DFT results

B1WC predicts that chalcopyrite AgInSe2 [I-42d] has a calculated minimum direct band gap of 0.853 eV and a median photon energy hν for optical transitions of 4.974 eV. When AgInSe2 (I-42d) is measured, the band gap is 1.24 eV (chalcopyrite). OFR2 gives ordered KBr0.8I0.2 [C2/m, no. 12] a calculated minimum direct band gap of 4.094 eV. HSE06 gives CdAu2SiSe4 [I-42m, no. 121] (constrained to the Ag2CdSiSe4 lattice) a calculated minimum direct band gap of 0.427 eV. PBEsol predicts that CaSbO3 [R-3, no. 148] has a calculated minimum direct band gap of 1.946 eV. GW (G0W0 from r2SCAN) gives Al2S3 [I41md, no. 109] (constrained to the Al2Se3 lattice) a calculated minimum direct band gap of 5.037 eV. Experiment gives unstrained Al2S3 (α, P61) a band gap of 4.1 eV (300 K). LDA gives ordered Sc2Te0.5Se2.5 [C2, no. 5] (+3.6% axial strain in the [100] direction) a calculated minimum direct band gap of 0.886 eV. r2SCAN0 gives ZnAg2GeS2Se2 [Fmm2, no. 42] a calculated minimum direct band gap of 2.041 eV. MN15 gives SbAs3Se6 [P21/m] (+1.6% uniaxial strain along [100], other dimensions held) a calculated minimum direct band gap of 2.513 eV. HSE06+D3(BJ) predicts that C17H10N5O8Se4 [P-1, no. 2] (constrained to the C17H10N5O8S4 lattice) has a calculated minimum direct band gap of 1.121 eV and a hole effective mass mh* harmonically averaged over directions of 1.832 m_0. HSE06 predicts that Cd4OS3 [Pmn21, no. 31] has a calculated minimum direct band gap of 1.791 eV. AM05 gives V2WO8 [Cmm2] (-1% biaxial strain in the (001) plane) a calculated minimum direct band gap of 1.462 eV. MGGAC predicts that ordered CsCaP0.5As0.5 [P4mm, no. 99] has a calculated minimum direct band gap of 2.385 eV. HSE06+D3 predicts that C4H5F3O3 [P-1, no. 2] (1.5 GPa) has a calculated minimum direct band gap of 6.902 eV. evGW@r2SCAN gives InGaCl6 [C2] a calculated minimum direct band gap of 7.173 eV and a median photon energy hν for optical transitions of 12.51 eV. GAM gives B3AlNP3 [Amm2, no. 38] a calculated minimum direct band gap of 0.743 eV. HSE06 gives Sc2GaF9 [P-3m1] (-1.2% uniaxial strain along [0001]) a calculated minimum direct band gap of 9.060 eV, an E_strain of 0.560 meV per atom and a uniaxial stress (tension positive) of -0.765 GPa.